DFT results

We ran PBEsol on SnSi₂O₆ (space group No. 21) (-0.8% equibiaxial strain in (001)) and found that its distance from Sn to its farthest first-shell neighbor is 1.927 angstrom and its ε⊥ (normal to the (001) plane) is 1.054 %.

When Sn₂Cd₂Se₃Te (space group No. 47) (+0.75% equibiaxial strain in (001)) is calculated with PBE, the distance from Sn to its farthest first-shell neighbor is 3.104 angstrom and the ε⊥ (normal to the (001) plane) is -0.663 %.

When Au₂Ag₃In₅Sn₂ (space group No. 8) (+2% equibiaxial strain in (001)) is calculated with PBEsol, the distance from Sn to its farthest first-shell neighbor is 3.607 angstrom.

When CdSnSbBi (space group No. 25) is calculated with rev-vdW-DF2, the distance from Sn to its farthest first-shell neighbor is 3.635 angstrom.

When WSnS₂Te₂ (space group No. 44) is calculated with PBEsol, the distance from Sn to its farthest first-shell neighbor is 3.088 angstrom.

When SnGe₃O₈ (space group No. 65) (-1.5% [001] uniaxial strain) is calculated with PBE, the distance from Sn to its farthest first-shell neighbor is 2.087 angstrom and the avg. transverse strain εT is 0.566 %.

We ran PBE+D3(BJ) on SnSSe (space group Cm) (+1% uniaxial strain along [010]) and found that its distance from Sn to its farthest first-shell neighbor is 2.722 angstrom.

When Cd₂SnMgO₄ (space group No. 25) (+0.8% equibiaxial strain in (001)) is calculated with PBE, the distance from Sn to its farthest first-shell neighbor is 2.265 angstrom and the ε⊥ (normal to the (001) plane) is -1.308 %.

When SnGeO₄ (space group No. 65) (+1.6% [100] uniaxial strain) is calculated with PBE, the distance from Sn to its farthest first-shell neighbor is 2.116 angstrom and the avg. transverse strain εT is -0.242 %.

When SnZrTi₂O₈ (space group No. 25) (P = 6 GPa) is calculated with PBEsol, the distance from Sn to its farthest first-shell neighbor is 2.003 angstrom and the dilatation ΔV/V is -3.199 %.

When SnSiO₄ (space group No. 65) (+0.5% equibiaxial strain in (010)) is calculated with PBEsol, the distance from Sn to its farthest first-shell neighbor is 2.077 angstrom.

When Sn₃SiGe₄ (space group No. 8) (-0.5% equibiaxial strain in (001)) is calculated with PBE, the distance from Sn to its farthest first-shell neighbor is 2.802 angstrom and the ε⊥ (normal to the (001) plane) is 0.339 %.